Computed values

HSE06 ΔSCF on r2SCAN+rVV10 geometries gives a surface O atom (bonded to H and Si, and to Si of the adsorbate; donating an H bond to O; 0.3 Å below the adsorbate-free surface's top heavy atom) beside intact adsorbed SiH2 on α-cristobalite SiO2(101) slab with single (Q3) silanols at a coverage of 4.9 nm⁻² (θ = 0.61 nm⁻²) (remark: its lab check passed, but had no case like this; at best metastable, as a reacted form is lower) a core-level O 1s binding energy (from the vacuum level of the adsorbate-free surface, calibrated to one measured line) of 539.77 eV and a core-level O 1s binding-energy shift (relative to the substrate's own line) of 1.82 eV.